PBEsol gives Zn_4 cluster adsorbed on Rh(111) (no chemical reaction with the support) (remark: the same calculation in r2SCAN+rVV10 missed its lab check; a larger cell may hold a lower, longer shape) a heaped or upright form energy, taken relative to the flat-lying form of 1.13 eV.
r²SCAN+rVV10 predicts that a 4-atom Rh nucleus on low-cristobalite SiO2(101) covered with 4.9 NH2 per nm² (no chemical reaction with the support) (remark: this method missed its lab check; may include a change of the surface itself; rests on an intact structure that is metastable against reacting with the surface; the surface is metastable, as it has a lower form; the flat form isn't level) has a heaped or upright form energy, taken relative to the flat-lying form of -0.57 eV.
RPBE gives a 6-atom Nb cluster on bare θ-TaN(0001), ending in Ta (unreacted with the surface) (remark: the same calculation in r2SCAN+rVV10 missed its lab check; a larger cell may hold a lower, longer shape) a heaped or upright form energy, taken relative to the flat-lying form of 0.20 eV.
r²SCAN+rVV10 gives a 6-atom Re cluster on bare rutile TiO2(110) (unreacted with the surface) (remark: this method missed its lab check; depends on the slab's thickness) a heaped or upright form energy, taken relative to the flat-lying form of -2.08 eV.
r²SCAN+rVV10 gives a 3-atom Mg cluster on bare GaAs(110) (unreacted with the surface) (remark: this method missed its lab check; may include a change of the surface itself; the flat form isn't level) a heaped or upright form energy, taken relative to the flat-lying form of 1.73 eV.